{"compound": "(100)-oriented tetragonal Cu3Ni surface", "space_group": "I4/mmm", "system": "3.6 Å slab", "method": "r²SCAN", "work function [eV]": 4.85}
{"compound": "InAuCuBi", "space_group": "P3m1", "system": "neutral In-on-Bi antisite, 36-atom cell, from the pure elements", "method": "HSE", "remark": "doubtful: it includes the strain energy of another functional's geometry", "formation energy [eV]": -0.31}
{"compound": "Zr4NbCN4", "space_group": "Cm", "method": "HSE", "density of states within about 0.4 eV of the Fermi level [states/eV per atom]": 0.305}
{"compound": "(010)-oriented orthorhombic NiRb2S2 surface", "space_group": "Immm", "system": "10.7 Å slab", "method": "GGA-PBEsol", "work function [eV]": 3.43}
{"compound": "orthorhombic PdSr2RaO5", "space_group": "Immm", "method": "r²SCAN", "density of states within about 0.4 eV of the Fermi level [states/eV per atom]": 0.304}
{"compound": "triclinic InPS2Se2", "space_group": "P1", "system": "Y-for-In substitution, 1 of 6 replaced", "method": "DD-r²SCANH", "computed widest gap near the Fermi level [eV]": 3.309, "computed gap between filled and empty levels [eV]": 3.309}
{"compound": "Sr2Pt4Si3", "space_group": "I-4m2", "method": "GGA-PBEsol", "density of states within about 0.2 eV of the Fermi level [states/eV per atom]": 0.573, "shear modulus (Hill average) [GPa]": 43.56, "Young's modulus (Hill average) [GPa]": 116.7, "elastic constant C11 [GPa]": 167.5, "elastic constant C12 [GPa]": 90.12, "elastic constant C13 [GPa]": 96.28}
{"compound": "LaRhAsF", "space_group": "P4/nmm", "method": "r²SCAN+SOC", "formation energy [eV/atom]": -2.24}
{"compound": "(001)-oriented orthorhombic PtY2 surface", "space_group": "Pnma", "system": "17.4 Å slab", "method": "HSE", "remark": "doubtful: it includes the strain energy of another functional's geometry", "surface energy [J/m2]": 1.01}
{"compound": "hexagonal Pb3NiY5", "space_group": "P6_3/mcm", "system": "neutral Y on the Ni site, 36-atom host supercell", "method": "LDA", "density of states within about 0.4 eV of the Fermi level [states/eV per atom]": 0.811}
{"compound": "rhombohedral Zn3RhCa2", "space_group": "R-3m", "method": "MS-B86bl", "density of states within about 0.4 eV of the Fermi level [states/eV per atom]": 0.573}
{"compound": "tetragonal CuNi2Co", "space_group": "I4/mmm", "method": "GGA-PBEsol", "magnetic moment [μB/atom]": 0.69}
{"compound": "InAlGa2As2Sb2", "space_group": "Cm", "method": "r²SCAN", "bulk modulus [GPa]": 59}
{"compound": "monoclinic Mo2W3TaN6", "space_group": "Cm", "system": "neutral Ta on the W site (site 3 of 3), 36-atom host supercell", "method": "r²SCAN", "density of states within about 0.4 eV of the Fermi level [states/eV per atom]": 0.460}
{"compound": "monoclinic V2MgO2F8", "space_group": "C2/m", "system": "nanosheet, 1-layer", "method": "r²SCAN+rVV10", "computed band gap [eV]": 3.83}
{"compound": "half-Heusler CoNbGe", "system": "neutral Ge vacancy, 48-atom host supercell", "method": "r²SCAN", "net spin moment of the cell [μB]": 2, "largest spin moment on one atom [μB]": 0.130}